We ran r2SCAN molecular dynamics on one impact of a neutral 25 eV Ar atom on H-terminated Si(111) with 5.2 H per nm² replaced by F (perpendicular impact on a slab at 0 K, lateral offsets of 1.28 Å from F lying 1.6 Å above the uppermost host atom and 1.25 Å from Si lying 0.1 Å below it, depth positive below that atom) (remark: one trajectory, not a mean) and found that its projectile kinetic energy at 1.2 fs is 25.01 eV, its projectile kinetic energy at 7.1 fs is 24.91 eV, its projectile kinetic energy at 13 fs is 23.92 eV, its projectile kinetic energy at 19 fs is 20.15 eV, its projectile kinetic energy at 21.5 fs is 18.41 eV and its projectile kinetic energy at 25.5 fs is 17.06 eV.

We ran binary-encounter-Bethe (BEB) theory on G0W0 levels//ωB97X-D3(BJ) on gaseous InH2(hmds) (name: (bis(trimethylsilyl)amido)dihydridoindium) (remark: not checked against measurements) and found that its rate coefficient for ionization by electron impact (Maxwell–Boltzmann distribution, k_BT_e = 2 eV) is 8.6e-16 m³/s, its rate coefficient for ionization by electron impact (Maxwell–Boltzmann distribution, k_BT_e = 3 eV) is 7.1e-15 m³/s, its rate coefficient for ionization by electron impact (Maxwell–Boltzmann distribution, k_BT_e = 5 eV) is 4.7e-14 m³/s and its rate coefficient for ionization by electron impact (Maxwell–Boltzmann distribution, k_BT_e = 10 eV) is 2.4e-13 m³/s.

We ran rev-vdW-DF2//r2SCAN+rVV10 on the ligand transfer F* + AlCl(CH3)2 → Cl* + AlF(CH3)2, which hands Cl to a top Sn atom (originally bonded to 5 O and 1 F) on rutile SnO2(110) fluorinated to a coverage of 9.3 F atoms/nm² (surface area of 1.29 nm² per cell) (remark: r2SCAN+rVV10 missed its lab check on barriers; a barrierless path may exist; a higher saddle may lie on the way; a lower path may exist; a structure isn't fully relaxed; its electronic state is in doubt; other bonds change too; sensitive to the slab's thickness; the path was followed in a higher electronic state; the products lie above the transition state; the saddle covers only part of the step) and found that its reaction barrier with respect to the path's starting point is 1.61 eV and its transition state energy with respect to the separated reactants is -0.84 eV.

When an O atom (bonded to 1 In, 1 Ga and 2 Zn; 2.95 Å from the defect) at an O vacancy holding one H (charge -1; as H on metal; the missing O was bonded to 2 In and 1 Ga; nearest metals Ga at 1.6 Å, In at 1.6 Å, In at 2.8 Å, Ga at 3.2 Å and Zn at 3.5 Å) in amorphous mixed oxide of indium, gallium and zinc in the atomic proportions 2:1:2 is calculated with LAK on r2SCAN geometries (remark: such values missed their lab check; a learned potential made the glass; it may ionize in a larger cell; metals trap two of the electrons, and in HSE06 such forms are almost never as stable as charge +1), the ¹⁷O quadrupolar coupling constant C_Q is 3.38 MHz.